DFT results

Q: What does r²SCAN give for a (010) slab of orthorhombic Nb₂SbO₆F (Imma) (remark: perhaps lowered by a distortion)?
A: The surface energy γ is 0.23 J/m².

Q: What does r²SCAN give for BaCdGa3 (I-4m2)?
A: The cell volume per atom is 23.7 Å^3/atom.

Task: estimate the r²SCAN result for tetragonal Ti₄TaN₅ (I4/m).
Answer: logarithmic average phonon frequency ω_log in r2SCAN 27.3 meV, λL (clean limit) 38 nm, ξ_clean (r²SCAN) 31 nm, Fermi-surface variation of the superconducting energy gap Δ calculated with r2SCAN 35 % and λ⟨ω²⟩ (r2SCAN) 1179 meV²

Q: What does HSE06 with spin-orbit coupling give for monoclinic YSb₃S₆ (P2₁/m)?
A: The calculated energy band gap is 1.49 eV.

Q: What does revTPSS give for CrFe3B2 (Fmm2)?
A: The largest site-resolved magnetic moment is 1.73 μB, the magnetization is 0.00 T, the magnitude of the spin polarisation P at the Fermi energy is 0.00 % and the energetic preference for ferromagnetism over the lowest-lying alternative ordering is -16 meV per magnetic atom.

Q: What does r²SCAN give for a (213̄1) slab of rhombohedral Al₆Ge₅ (R3̄c)?
A: The surface energy γ is 0.84 J/m².

Task: estimate the phonons at Γ and the response to a field (r²SCAN+rVV10) result for AgAl5Te8 (P-42m).
Answer: ε_static as supplied to AMSET 9.5 and effective polar-optical-phonon (POP) energy 29 meV

Task: estimate the HSE06+D3 result for orthorhombic Sn₂Te₃ (Pnma) (temperature: 300).
Answer: relative contribution of four-phonon processes to the scattering of heat-carrying modes at room temperature, from the Boltzmann transport equation with HSE06 16.7 % and phonon MFP at 50% of cumulative κL at room temperature from the HSE06 Boltzmann transport equation 10.5 nm

Task: estimate the r²SCAN with the gap of HSE06, with independent particles result for Sr3Fe2MoO9 (C2/m).
Answer: 248 nm k value of the film 1.29 and film n at 248 nm 3.13

Q: What does G₀W₀@r²SCAN give for cubic MgAg₂In (Fm3̄m)?
A: The inelastic lifetime τ of 2 eV electrons in the G0W0 approximation is 23.3 fs, the inelastic mean free path of electrons at 2 eV from one-shot GW is 28.9 nm, the inelastic mean free path of electrons at 5 eV from one-shot GW is 5.08 nm, the hot-hole lifetime at 2 eV (G0W0) is 11.8 fs and the inelastic scattering length of holes at 2 eV in the G0W0 approximation is 13.9 nm.

Q: What does AMSET without the carriers' screening of phonons (r²SCAN's bands fitted to HSE06's, with spin-orbit coupling) give for ZnAlAsSe (R3m)?
A: The POP share of the total electron scattering rate at 900 K (pure crystal) is 95 %, the AMSET n-type PF_best/PF_worst at 900 K and the optimal doping for the best axis is 1.2, the n-type PF_max at 900 K (AMSET, best axis) is 23.2 μW/(cm K²), the AMSET n-type conductivity at 900 K for n = 10¹⁹ cm⁻³ is 138 S/cm and the electron mobility at n = 10¹⁹ cm⁻³ and 900 K (AMSET) is 86 cm² V⁻¹ s⁻¹.

Q: What does r²SCAN give for monoclinic Ba₆Rh₂Ag (C2/m)?
A: The bulk modulus B is 12 GPa.